Simulation summary

Ge3Si4C7 (space group R3m, rhombohedral); MACE-MPA-0 (machine-learned potential); ΔHf 0.02 eV per atom
InNi6Ti (space group P4/mmm, tetragonal); BEEF-vdW; ΔHf -0.28 eV per atom
Cd2MgBeTe4 (space group P-42m, tetragonal); SevenNet-l3i5 (machine-learned potential); ΔHf -0.53 eV per atom
Al2STe2 (space group Imm2, orthorhombic); WC; ΔHf -0.60 eV per atom
Mo2NbSi6 (space group C222, orthorhombic); LDA (remark: doubtful: it includes the strain energy of another functional's geometry); ΔHf -0.57 eV per atom
W3Te4S2 (space group P1); r2SCAN+rVV10; ΔHf -0.36 eV per atom
Pt3In (space group Cmmm); rev-vdW-DF2; ΔHf -0.27 eV per atom
Mo3V5 (space group Cmmm, orthorhombic); HSE06; ΔHf -0.10 eV per atom
Sn2Si3 (space group Cm, monoclinic); PET-OMAD-S (machine-learned potential); ΔHf 0.11 eV per atom
Al2ZnCr (space group I-4m2, tetragonal); HSE06 (remark: doubtful: a missing or small moment may come from starting with too little spin, or none); ΔHf 0.14 eV per atom
Ag3Pd2 (space group C2/m, monoclinic); r²SCAN; ΔHf -0.08 eV per atom
Hg3CdTe4 (space group P-4m2, tetragonal); PET-MAD-S 1.6 (machine-learned potential); ΔHf -0.30 eV per atom
V4NbTi (space group F-43m, cubic); PET-OMat-S (machine-learned potential); ΔHf 0.00 eV per atom
CdMgSeS (space group P1, triclinic); LDA; ΔHf -0.94 eV per atom
Ti2TaSi3C6 (space group P3m1, trigonal); rMS-RPBEl; ΔHf -0.07 eV per atom
GeSi3C6 (space group Cm, monoclinic); rMS-RPBEl; ΔHf 0.52 eV per atom
CdZn2TeO6 (space group R3, rhombohedral); PBEsol+D3; ΔHf -1.34 eV per atom
TiSc (space group P-3m1, trigonal), superlattice, 2/2 stacking; SevenNet-l3i5 (machine-learned potential); ΔHf 0.01 eV per atom
Ge2Sn7C (space group R3m, rhombohedral); r²SCAN; ΔHf 0.37 eV per atom
InNaSe2 (space group R-3m, rhombohedral); PBEsol; ΔHf -0.80 eV per atom
NiPtGeSi (space group Pmm2, orthorhombic); SevenNet-0 (machine-learned potential); ΔHf -0.36 eV per atom
LaIr (space group P63/mmc); PBEsol; ΔHf -0.62 eV per atom
TiWNb2Si4 (space group Pmm2, orthorhombic); r2SCAN+SOC (remark: doubtful: it includes the strain energy of another functional's geometry); ΔHf -0.28 eV per atom
CaZnCN (space group P4/nmm); LDA (remark: doubtful: it includes the strain energy of another functional's geometry); ΔHf -0.38 eV per atom
Nb2IrRh (space group P4/mmm); SevenNet-0 (machine-learned potential); ΔHf -0.42 eV per atom
AlCd2AgS4 (space group I-42m, tetragonal); r²SCAN; ΔHf -0.88 eV per atom
SnPtZr (space group P-62m, hexagonal); HSE06; ΔHf -0.99 eV per atom
Zr2W2C3 (space group R-3m); MS-B86bl (remark: doubtful: it includes the strain energy of another functional's geometry); ΔHf -0.49 eV per atom
NbAlO4 (space group Cmmm, orthorhombic); r2SCAN+rVV10 (remark: doubtful: it includes the strain energy of another functional's geometry); ΔHf -3.14 eV per atom
AlGa2B2P5 (space group R3m, rhombohedral); rVV10; ΔHf -0.22 eV per atom
In4PdNi3 (space group Im-3m, cubic); r2SCAN-L; ΔHf -0.19 eV per atom
Sc3Pd2Zn (space group P4/mmm); PET-OMat-S (machine-learned potential); ΔHf -0.73 eV per atom